CsSnFBr2 (P21/m), (010) face, 13.1 Å film / HSE06 (remark: doubtful: the cells may differ in a second way, such as a distortion that only some of them made, so their differences needn't come from the stated change) / computed minimum direct band gap: 3.968 eV
Fe5Al6 (Immm) / PBEsol / DOS near EF (about ±0.4 eV): 0.864 states/eV per atom / degree of spin polarisation around EF: -42.05 % / modulus of rigidity (Hill average): 68.88 GPa / Hill Young's modulus EH: 179.3 GPa / largest local spin magnetic moment μ_spin: 1.813 Bohr magnetons / Poisson's ratio from the Hill-averaged bulk and shear moduli: 0.301